bare amorphous Al2O3 surface, tricarbonyl(2,3-dimethylbutadiene)ruthenium adsorbed, supercell area of 1.11 nm² / transition-state theory on rev-vdW-DF2//r²SCAN+rVV10 (remark: this method missed its lab check on desorption; one patch of a glass that a learned potential made) / molecular desorption activation energy from the local Arrhenius slope at 250 °C 0.95 eV / log10 of the first-order rate constant for molecular desorption in s⁻¹ at 150 °C 8.1 / log10 of the first-order rate constant for molecular desorption in s⁻¹ at 250 °C 10.3 / log10 of the first-order rate constant for molecular desorption in s⁻¹ at 350 °C 11.7 / log10 of the first-order rate constant for molecular desorption in s⁻¹ at 450 °C 12.7
OCH3-terminated α-cristobalite SiO2(101) (4.9 OCH3/nm²), reaction HfCl4 → HfCl3* + Cl* (opening one of the surface's Si-O bonds), supercell area 1.63 nm², p_gas = 10 Pa / transition-state theory on ωB97M-V//r²SCAN+rVV10 (remark: r2SCAN+rVV10 missed its lab check on sticking probabilities; a higher saddle may lie on the way; the product can fall back, so it assumes a further step that takes 1 s; with estimated vibrations) / log₁₀ of the net reaction rate per surface site (s⁻¹) at 150 °C, side reactions ignored -18.3 / log₁₀ of the net reaction rate per surface site (s⁻¹) at 250 °C, side reactions ignored -17.3 / log₁₀ of the net reaction rate per surface site (s⁻¹) at 350 °C, side reactions ignored -16.9 / log₁₀ of the net reaction rate per surface site (s⁻¹) at 450 °C, side reactions ignored -16.6
clean (111) surface of copper, (2,4-dimethylpentadienyl)(ethylcyclopentadienyl)ruthenium adsorbed on a full inhibitor layer of acetylacetone (enol) (bound by Hacac → C5H7O2* + ½ H2; 2.7 per nm²), less one molecule per cell,, supercell area of 1.48 nm² / r²SCAN+rVV10 / shortest hydrogen–copper distance, from the molecule to the surface 2.44 Å / height of the precursor's Ru relative to the undisturbed layer's topmost non-H atom 1.2 Å / net charge of the adsorbed molecule by Bader charge analysis -0.03 e
bare Rh(111), reaction [C4H9S]* + MoCl5 → Cl* + [C4H9S]MoCl4 at a full inhibitor layer of butanethiol (bound by BuSH → C4H9S* + ½ H2; 7.0 per nm²), less one molecule per cell,, 0.99 nm² cell / rev-vdW-DF2//r²SCAN+rVV10 (remark: not checked against measurements; a higher saddle may lie on the way; a lower path may exist; from a constrained structure, not a true saddle; its electronic state is in doubt; r2SCAN+rVV10's magnetism here may be an artefact; the adsorbed precursor is ionized, so this holds only at about one per cell; the reference layer relaxed to a lower form; the true top may be higher) / reaction barrier from the adsorbed state 3.85 eV
clean (0001) surface of ruthenium, HfCl4 adsorbed on a full inhibitor layer of p-toluidine (bound by toluidine → C7H8N* + ½ H2; 1.9 per nm²), supercell area 1.57 nm², p_gas = 10 Pa / transition-state theory on optB88-vdW//r²SCAN+rVV10 (remark: not checked against measurements; with estimated vibrations) / log10 θ_eq of the intact molecule at 250 °C, neglecting reactions -3.7
a-HfO2 with a surface OH coverage of 6.7 per nm², full inhibitor layer of benzoic acid (bound by PhCOOH + OH* → C7H5O2* + H2O), in-plane cell area 1.19 nm², areal density of 5.0 molecules/nm² / r²SCAN+rVV10 (remark: one patch of a glass that a learned potential made) / mean d(O-Hf) of the bonds to the surface 2.24 Å / mean d(C-Hf) of the bonds to the surface 2.66 Å / Bader charge of the largest adsorbed moiety of a molecule, averaged over the molecules -0.74 e / difference in cell dipole moment, inhibited minus uninhibited surface (positive if its positive end points outward) 0.58 e Å
a-Si3N4 with an areal density of 4.3 per nm² for NH2 and 4.3 per nm² for NH, bis(ethylcyclopentadienyl)ruthenium adsorbed on a full inhibitor layer of pinacolborane (bound by HBpin + H* → BC6H12O2* + H2; 1.7 per nm²), supercell area of 1.16 nm² / transition-state theory on r²SCAN+rVV10 (remark: not checked against measurements; one patch of a glass that a learned potential made; the slab has a lower form; with estimated vibrations) / molecular desorption activation energy from the local Arrhenius slope at 250 °C 0.63 eV / log10 A (s⁻¹), molecular desorption, 250 °C 18.2 / log10 of the first-order rate constant for molecular desorption in s⁻¹ at 150 °C 10.7 / log10 of the first-order rate constant for molecular desorption in s⁻¹ at 250 °C 12.2
bare TiN(100), MoO2Cl2 adsorbed on a full inhibitor layer of butylamine (bound by BuNH2 → C4H10N* + ½ H2; 5.6 per nm²), less one molecule per cell,, 1.78 nm² cell / r²SCAN+rVV10 (remark: not checked against measurements) / molecular adsorption energy (negative if bound) -4.92 eV
OH-terminated a-MoO3 (4.1 OH/nm²) as a model for molybdenum native oxide, reaction Ru(PhEt)(Et-chd) → C16H21Ru* + H* (by C-H scission; Ru(PhEt)(Et-chd) = (1-ethyl-1,4-cyclohexadiene)(ethylbenzene)ruthenium), supercell area 1.46 nm², p_gas = 10 Pa / transition-state theory on optB88-vdW//r²SCAN+rVV10 (remark: r2SCAN+rVV10 missed its lab check on sticking probabilities; a by-product's leaving isn't counted; a lower path may exist; an upper limit; from a constrained structure, not a true saddle; its electronic state is in doubt; one patch of a glass that a learned potential made; other bonds change too; the product can fall back, so it assumes a further step that takes 1 s; with estimated vibrations) / log₁₀ of the net reaction rate per surface site (s⁻¹) at 150 °C, side reactions ignored -8.8 / log₁₀ of the net reaction rate per surface site (s⁻¹) at 250 °C, side reactions ignored -7.2 / log₁₀ of the net reaction rate per surface site (s⁻¹) at 350 °C, side reactions ignored -6.1 / log₁₀ of the net reaction rate per surface site (s⁻¹) at 450 °C, side reactions ignored -5.5
OH-terminated disordered RuO2 layer on Ru(0001) at 3.8 OH/nm², modelling native ruthenium oxide, reaction [C4H10O3P]H* + Ru(EtCp)2 → [C4H10O3P]Ru(EtCp)* + EtCpH (Ru(EtCp)2 = bis(ethylcyclopentadienyl)ruthenium) at a full inhibitor layer of butylphosphonic acid (bound by BuPO3H2 + OH* → PC4H10O3* + H2O; 3.8 per nm²), supercell area 1.57 nm², p_gas = 10 Pa / transition-state theory on r²SCAN+rVV10 (remark: not checked against measurements; a spectator ligand has slipped on or left its metal; from a constrained structure, not a true saddle; one patch of a glass that a learned potential made; with estimated vibrations) / Arrhenius parameter E_a for the rate constant from the adsorbed state at 250 °C 2.71 eV / log10 of the pre-exponential factor for the reaction from the adsorbed state in s⁻¹ at 250 °C 13.5 / lg(k/s⁻¹) for the reaction starting from the adsorbed state, 250 °C -12.5 / lg(k_rev/s⁻¹), T = 250 °C 10.1 / log10 of the reactive uptake coefficient at 250 °C -23.0
a-Ta2O5 with a surface OH coverage of 4.7 per nm², bis(cyclopentadienyl)dihydridomolybdenum adsorbed, supercell area of 1.27 nm² / transition-state theory on HSE06-D3(BJ)//r²SCAN+rVV10 (remark: not checked against measurements; one patch of a glass that a learned potential made; the slab has a lower form) / molecular desorption activation energy from the local Arrhenius slope at 250 °C 1.48 eV / log10 of the first-order rate constant for molecular desorption in s⁻¹ at 150 °C 0.1 / log10 of the first-order rate constant for molecular desorption in s⁻¹ at 250 °C 3.5 / log10 of the first-order rate constant for molecular desorption in s⁻¹ at 350 °C 5.7 / log10 of the first-order rate constant for molecular desorption in s⁻¹ at 450 °C 7.4
clean (110) surface of tungsten, reaction C4H9S* + H2O → BuSH + OH* at a full inhibitor layer of butanethiol (bound by BuSH → C4H9S* + ½ H2; 6.1 per nm²), supercell area of 1.48 nm² / r²SCAN+rVV10 (remark: this method missed its lab check on layers' densities and losses) / E_TS relative to the separated reactants 0.44 eV / reaction energy before product desorption, relative to the separated reactants 0.26 eV / ΔE_rxn (separated reactants → separated products) 1.45 eV / gaseous product desorption energy 1.19 eV
Cu2O(100) with 5.6×10¹⁴ cm⁻² bridging OH (copper native oxide model), reaction butanal → butanal* (bound by its C and its O, with one of the surface's OH pulled off it and onto the C), supercell area of 1.43 nm² / r²SCAN+rVV10 (remark: not checked against measurements) / reaction energy before product desorption, relative to the separated reactants -0.97 eV